Crystal & Space group & System & Method & Result \\
\hline
orthorhombic GaMg6Ge2 & Immm, #71 & (001) surface plane & DFT-r2SCAN & surface energy per unit area 0.81 J/m^2 \\
SrCa3O4 & Pm-3m & - & an estimate of Ce³⁺'s light (r2SCAN+U ΔSCF and a learned potential's force constants) & predicted Stokes shift ΔS of the Ce³⁺ activator 0.38 eV; est. emission FWHM per band (Ce³⁺ doublet, 300 K) 254 meV \\